r²SCAN+rVV10 gives zinc blende Al0.75Sc0.25N with C on 4.17% of the anion sites and O on 4.17% of the anion sites (unstressed, disorder represented by a single Al36Sc12C2N44O2 quasirandom cell) (remark: not checked against measurements) an energy above the wurtzite phase of 116.3 meV per formula unit.
PBEsol gives AlN:Ga,Lu (8.33 and 8.33 cat%, respectively), layered hexagonal structure with the layers fixed flat (unstressed, disorder represented by a single Al40Ga4Lu4N48 quasirandom cell) (remark: not checked against measurements) an energy above the wurtzite phase of 198.3 meV per formula unit.
LDA predicts that NaCl-type GaN with 16.7% Zn and 16.7% Ge substitution on the cation sublattice (unstressed, disorder represented by a single Ga32Zn8Ge8N48 quasirandom cell) (remark: the same calculation in r2SCAN+rVV10 missed its lab check) has an energy above the wurtzite phase of 784.8 meV per formula unit.
LDA gives NaCl-type GaN with 8.33% Be and 8.33% Zr substitution on the cation sublattice (unstressed, disorder represented by a single Ga40Be4Zr4N48 quasirandom cell) (remark: the same calculation in r2SCAN+rVV10 missed its lab check) an energy above the wurtzite phase of 681.1 meV per formula unit.
r²SCAN+rVV10 predicts that ZB GaN containing 8.33% beryllium and 8.33% tin (cation basis) (unstressed, disorder represented by a single Ga40Be4Sn4N48 quasirandom cell) (remark: not checked against measurements) has an energy above the wurtzite phase of -4.3 meV per formula unit.
LDA gives rock salt AlN with Mg on 6.25% of the cation sites and Mo on 2.08% of the cation sites (stress-free, one quasi-random Al44Mg3MoN48 cell) (remark: the same calculation in r2SCAN+rVV10 missed its lab check) an energy above the wurtzite phase of 141.7 meV per formula unit.
LDA predicts that zinc blende ZnO with Se on 4.17% of the anion sites (stress-free, Zn48O46Se2 cell) (remark: not checked against measurements) has an energy above the wurtzite phase of 13.9 meV per formula unit.
HSE06 on r²SCAN+rVV10 geometries gives ZB GaN containing 12.5% lithium and 25% zirconium (cation basis) (unstressed, disorder represented by a single Ga30Zr12Li6N48 quasirandom cell) (remark: not checked against measurements) an energy above the wurtzite phase of 106.7 meV per formula unit.
PBEsol predicts that rock salt Al0.67Sc0.33N with Zn on 8.33% of the cation sites and O on 8.33% of the anion sites (stress-free, one quasi-random Al28Sc16Zn4N44O4 cell) (remark: the same calculation in r2SCAN+rVV10 missed its lab check) has an energy above the wurtzite phase of 58.6 meV per formula unit.
LDA gives (Si, C)-codoped zb-Al0.67Sc0.33N (Si on 4.17% of cation sites, C on 4.17% of anion sites) (unstressed, disorder represented by a single Al30Sc16Si2C2N46 quasirandom cell) (remark: not checked against measurements) an energy above the wurtzite phase of 102.4 meV per formula unit.
HSE06 on r²SCAN+rVV10 geometries gives layered hexagonal (held flat) Zn0.67Mg0.33O with La on 12.5% of the cation sites and compensating vacancies on 6.25% of the cation sites (stress-free, one quasi-random Zn23Mg16La6O48 cell) (remark: not checked against measurements) an energy above the wurtzite phase of 92.3 meV per formula unit.
PBEsol predicts that layered hexagonal (held flat) GaN with Be on 4.17% of the cation sites and Si on 4.17% of the cation sites (stress-free, one quasi-random Ga44Be2Si2N48 cell) (remark: not checked against measurements) has an energy above the wurtzite phase of 459.5 meV per formula unit.
LDA predicts that NaCl-type GaN with 6.25% Mg and 2.08% Mo substitution on the cation sublattice (unstressed, disorder represented by a single Ga44Mg3MoN48 quasirandom cell) (remark: the same calculation in r2SCAN+rVV10 missed its lab check) has an energy above the wurtzite phase of 741.5 meV per formula unit.
HSE06 on r²SCAN+rVV10 geometries predicts that zinc blende GaN with Be on 4.17% of the cation sites and Ge on 4.17% of the cation sites (stress-free, one quasi-random Ga44Be2Ge2N48 cell) (remark: not checked against measurements) has an energy above the wurtzite phase of 24.1 meV per formula unit.
LDA predicts that zinc blende AlN with C on 2.08% of the anion sites and O on 2.08% of the anion sites (Al48CN46O cell at its equilibrium lattice parameters) (remark: not checked against measurements) has an energy above the wurtzite phase of 46.1 meV per formula unit.
HSE06 on r²SCAN+rVV10 geometries gives GaN:Be,Zr (16.7 and 16.7 cat%, respectively), layered hexagonal structure with the layers fixed flat (unstressed, disorder represented by a single Ga32Be8Zr8N48 quasirandom cell) (remark: not checked against measurements) an energy above the wurtzite phase of 286.8 meV per formula unit.
r²SCAN+rVV10 predicts that zinc blende AlN with Ga on 4.17% of the cation sites and Y on 4.17% of the cation sites (stress-free, one quasi-random Al44Ga2Y2N48 cell) (remark: not checked against measurements) has an energy above the wurtzite phase of 51.2 meV per formula unit.
r2SCAN predicts that AlN:Zn,Sn (12.5 and 12.5 cat%, respectively), layered hexagonal structure with the layers fixed flat (unstressed, disorder represented by a single Al36Zn6Sn6N48 quasirandom cell) (remark: not checked against measurements) has an energy above the wurtzite phase of 281.2 meV per formula unit.
LDA gives NaCl-type GaN with 4.17% Sr and 4.17% Zr substitution on the cation sublattice (unstressed, disorder represented by a single Ga44Sr2Zr2N48 quasirandom cell) (remark: the same calculation in r2SCAN+rVV10 missed its lab check) an energy above the wurtzite phase of 736.5 meV per formula unit.
HSE06 on r²SCAN+rVV10 geometries predicts that rock salt Zn0.67Mg0.33O with Al on 12.5% of the cation sites and compensating vacancies on 6.25% of the cation sites (stress-free, one quasi-random Zn23Mg16Al6O48 cell) (remark: the same calculation in r2SCAN+rVV10 missed its lab check) has an energy above the wurtzite phase of 46.3 meV per formula unit.
r2SCAN predicts that ZB GaN containing 25% beryllium and 25% germanium (cation basis) (unstressed, disorder represented by a single Ga24Be12Ge12N48 quasirandom cell) (remark: not checked against measurements) has an energy above the wurtzite phase of -4.5 meV per formula unit.
LDA gives rock salt GaN with Be on 16.7% of the cation sites and Hf on 16.7% of the cation sites (stress-free, one quasi-random Ga32Be8Hf8N48 cell) (remark: the same calculation in r2SCAN+rVV10 missed its lab check) an energy above the wurtzite phase of 534.4 meV per formula unit.
LDA predicts that Al0.67Sc0.33N:Zn,Ti (8.33 and 8.33 cat%, respectively), layered hexagonal structure with the layers fixed flat (unstressed, disorder represented by a single Al24Sc16Ti4Zn4N48 quasirandom cell) (remark: not checked against measurements) has an energy above the wurtzite phase of 5.7 meV per formula unit.
r2SCAN predicts that ZB GaN containing 12.5% magnesium and 4.17% molybdenum (cation basis) (unstressed, disorder represented by a single Ga40Mg6Mo2N48 quasirandom cell) (remark: not checked against measurements) has an energy above the wurtzite phase of 18.5 meV per formula unit.